Simulation summary

Crystal; Space group; Method; Result
triclinic C11H14ClNO; P-1; HSE06; "computed least direct gap 4.72 eV; computed band gap with spin-orbit coupling 4.55 eV"
monoclinic hexabromodisilane; C2/m; HSE06; "computed least direct gap 5.17 eV; computed band gap with spin-orbit coupling 5.09 eV"
tetragonal Tl4GaBr5; I4/mmm; HSE06; "computed least direct gap 2.54 eV; computed band gap with spin-orbit coupling 2.33 eV; computed least direct gap with spin-orbit coupling 2.33 eV"
cubic LiSr2(CN2)Br3; Fd-3m; HSE06; "computed least direct gap 5.23 eV; computed band gap with spin-orbit coupling 5.23 eV"